Bi2Se2IBr [Pm], +0.8% uniaxial strain parallel to [001] by rVV10 (remark: without LO-TO splitting) → highest Γ-point phonon frequency 166 cm-1
MgZrSb [P4/nmm] by MS-B86bl → average DOS within approximately ±0.2 eV of the Fermi level 0.311 states/eV per atom
MgZn3SeTe3 [R3m] by DFT-PBEsol → frequency of the lowest Γ-point optical mode (negative values denote imaginary frequencies) 31.14 cm-1, average ε_∞ 7.790, directionally averaged long-wavelength refractive index 2.791
NaLi5H4At2 [C222] by DFT-PBEsol → heat of formation -0.59 eV/atom
L12 TiIr3, 10 GPa by hybrid DFT (HSE06) → frequency of the lowest Γ-point optical mode (negative values denote imaginary frequencies) 142.5 cm-1
HgInPSe [R3m] by DFT-PBEsol → single-crystal elastic constant C44 17.61 GPa, Poisson's ratio (Voigt–Reuss–Hill average) 0.338, longitudinal wave velocity of the polycrystalline aggregate 3.648 km/s, speed of sound (shear waves, polycrystal) 1.803 km/s, Debye temperature from elastic constants 199.6 K
HfCu2Al [P63/mmc] by r2SCAN-L (remark: doubtful: it includes the strain energy of another functional's geometry) → heat of formation -0.33 eV/atom
CsBeBrCl2 [Cc], +2.4% uniaxial strain parallel to [100] by DFT (r2SCAN) → a-axis lattice constant 7.602 Å, length of lattice vector b 14.24 Å, c 5.911 Å, mass density 3.038 g/cm³, mean nearest-neighbor separation 2.350 Å, d_min(Cs–first shell) 3.552 Å
TaW2N3 [P4/mmm] by MACE-MPA-0 (machine-learned potential) → compression modulus 254 GPa
K2NaLiTe2 [P-4m2] by DFT-PBEsol → CBM effective mass 0.22 m0
SnHfO3 [P21/m], constrained to the PbHfO3 lattice by TPSSh → theoretical band gap 2.66 eV
Hf3V3C2N4 [P3m1] by N12 → average DOS within approximately ±0.4 eV of the Fermi level 0.540 states/eV per atom
dolomite-type SrMgC2O6, biaxial ε_∥ = -2%, (0001) plane by r2SCAN+D3(BJ) → theoretical band gap 5.74 eV
AgSO4 (silver(II) sulfate) [I-4] by DFT (r2SCAN) → volume 13.5 Å³/atom
AlSe [Immm] by rMS-RPBEl → average DOS within approximately ±0.4 eV of the Fermi level 0.404 states/eV per atom
B2AsP [P-4m2] by RPA@r2SCAN → energy relative to the composition-weighted average of BP and BAs in their F-43m forms 19.50 meV atom⁻¹
Hf2ZrPb3 [Cmmm] by HISS → average DOS within approximately ±0.2 eV of the Fermi level 0.281 states/eV per atom
Mg3CdO4 [Imm2] by PET-MAD-S 1.6+D3(BJ) (machine-learned potential) → volume 12.0 Å³/atom
CdYAuGa [F-43m] by M11-L (remark: doubtful) → average DOS within approximately ±0.2 eV of the Fermi level 0.339 states/eV per atom, average v_F 6.636 10⁵ m/s
AgF2H [P63/mmc] by DFT-PBEsol → heat of formation -1.27 eV/atom
Na6OTe2 [Fm-3m] by WC → theoretical minimum vertical band gap 0.923 eV
BaTiN2 [I-42d], 20 GPa by DFT-PBEsol → static k value 17.5
ZrTiN2O [C2/m] by hybrid DFT (HSE06) → mean bond length at the Ti site for 6-fold coordination 2.044 Å, mean bond length at the Zr site for 6-fold coordination 2.177 Å
Al4GeO8 [C2/m], +1% uniaxial strain parallel to [100] by DFT (r2SCAN) (remark: without LO-TO splitting) → highest Γ-point phonon frequency 910 cm-1